DFT results

r²SCAN predicts that orthorhombic CsMgAuSe2 (Cmme, orthorhombic) (remark: doubtful) has a hole effective mass (harmonic mean over directions) of 0.557 mₑ.

LDA predicts that rhombohedral ordered Sc0.5In0.5N (R-3m, rhombohedral) has a hole effective mass (harmonic mean over directions) of 0.396 mₑ, a polycrystalline shear modulus in the Voigt-Reuss-Hill approximation of 128.3 GPa, an aggregate Young's modulus Y (VRH) of 320.1 GPa, a stiffness matrix element C11 of 407.7 GPa and a stiffness matrix element C12 of 121.9 GPa.

SCAN+rVV10 predicts that tetragonal BeSiBi2 (I-42d, tetragonal) (remark: doubtful: the gap is so narrow that the bands may be inverted) has a hole effective mass (harmonic mean over directions) of 0.051 mₑ.

r²SCAN+D3(BJ) predicts that hexagonal YFI2 (P63/mmc, hexagonal) has a hole effective mass (harmonic mean over directions) of 0.674 mₑ.

GFN1-xTB (tight binding) predicts that orthorhombic TiSi4C5 (Imm2, orthorhombic) (remark: doubtful) has a hole effective mass (harmonic mean over directions) of 1.594 mₑ.

LAK gives PbMg2H6 (P4/mmm) (remark: doubtful) a hole effective mass (harmonic mean over directions) of 1.082 mₑ.

r²SCAN predicts that orthorhombic Mg2Al2O5 (Ima2, orthorhombic) (remark: doubtful) has a hole effective mass (harmonic mean over directions) of 1.340 mₑ.

r²SCAN predicts that orthorhombic ordered Cd0.75Hg0.25S0.75Se0.25 (Amm2, orthorhombic) has a hole effective mass (harmonic mean over directions) of 0.276 mₑ.

OFR2 predicts that Cs5AuO2Se (P4/mmm) (remark: doubtful) has a hole effective mass (harmonic mean over directions) of 1.719 mₑ.

HLE16 predicts that monoclinic KTlS5 (Cm, monoclinic) has a hole effective mass (harmonic mean over directions) of 2.682 mₑ.

r²SCAN predicts that rhombohedral ordered Sc0.5In0.25Al0.25N (R3m, rhombohedral) has a hole effective mass (harmonic mean over directions) of 0.631 mₑ.

LMBJ predicts that tetragonal Sr2TeH2 (I4/mmm, tetragonal) has a hole effective mass (harmonic mean over directions) of 0.708 mₑ.

GAM predicts that TiSiO4 (P63mc) (remark: doubtful) has a hole effective mass (harmonic mean over directions) of 1.919 mₑ.

r²SCAN predicts that Cu2SiS2Se (Imm2) (remark: doubtful) has a hole effective mass (harmonic mean over directions) of 1.101 mₑ.

r²SCAN gives trigonal SrNiSeO6 (P312, trigonal) a hole effective mass (harmonic mean over directions) of 2.795 mₑ.

r²SCAN predicts that trigonal Cs2CoS2F (P-3m1, trigonal) (remark: doubtful) has a hole effective mass (harmonic mean over directions) of 2.570 mₑ.

BEEF-vdW gives MgSnS2 (P3m1) a hole effective mass (harmonic mean over directions) of 0.835 mₑ, a polycrystalline shear modulus in the Voigt-Reuss-Hill approximation of 18.31 GPa, an aggregate Young's modulus Y (VRH) of 47.99 GPa, a stiffness matrix element C11 of 76.02 GPa and a stiffness matrix element C12 of 29.70 GPa.

r²SCAN+D3(BJ) predicts that orthorhombic KBa2BiO5 (Immm, orthorhombic) (remark: doubtful) has a hole effective mass (harmonic mean over directions) of 1.856 mₑ.

r²SCAN+D3(BJ)-ATM predicts that tetragonal YGaV2O8 (I-4, tetragonal) has a hole effective mass (harmonic mean over directions) of 1.809 mₑ.

GGA-PBEsol predicts that cubic KNaSrSn (F-43m, cubic) has a hole effective mass (harmonic mean over directions) of 0.281 mₑ, a polycrystalline shear modulus in the Voigt-Reuss-Hill approximation of 13.09 GPa, an aggregate Young's modulus Y (VRH) of 32.23 GPa, a stiffness matrix element C11 of 33.70 GPa and a stiffness matrix element C12 of 13.14 GPa.

r²SCAN gives monoclinic HgScOSe (C2/m, monoclinic) a hole effective mass (harmonic mean over directions) of 0.594 mₑ, a polycrystalline shear modulus in the Voigt-Reuss-Hill approximation of 22.15 GPa, an aggregate Young's modulus Y (VRH) of 57.21 GPa, a Poisson's ratio ν_H in the Hill approximation of 0.292 and a longitudinal sound velocity v_l (polycrystalline) of 3.208 km s⁻¹.

GGA-PBEsol gives monoclinic Sr2CaSSe2 (C2/c, monoclinic) a hole effective mass (harmonic mean over directions) of 0.460 mₑ, a polycrystalline shear modulus in the Voigt-Reuss-Hill approximation of 32.26 GPa, an aggregate Young's modulus Y (VRH) of 79.57 GPa, a highest phonon frequency at q = 0 for the cell used in the calculation of 227.9 1/cm, a ΔH_mix relative to Sr3SSe2 (Immm) and Ca3SSe2 (Immm) of 12.68 meV atom⁻¹ and a Poisson's ratio ν_H in the Hill approximation of 0.233.

GGA-PBEsol gives rhombohedral Ga7N3As4 (R3, rhombohedral) a hole effective mass (harmonic mean over directions) of 0.763 mₑ.

vdW-DF2 gives orthorhombic AuNCO (Cmcm, orthorhombic) (remark: doubtful) a hole effective mass (harmonic mean over directions) of 1.021 mₑ.